DFT results

| Formula | Symmetry | System | Theory | Lowest optical phonon at the zone centre (negative if imaginary) [cm⁻¹] |
|---|---|---|---|---|
| GaS | - | sheet, +0.8% uniaxial strain in its plane, at right angles to a shortest lattice vector | revPBE+D3(BJ) | 66.31 |
| monoclinic cobalt platinum silicide CoPtSi2 | #4 | - | MACE-MPA-0 (machine-learned potential) | 80.11 |
| hexagonal tantalum nitride TaN | #194 | -1.5% biaxial strain in the (0001) plane | DFT-r2SCAN | 147.7 |
| monoclinic lanthanum scandium indium nitride LaSc4InN6 | #12 | - | PET-OMAD-S (machine-learned potential) | 77.84 |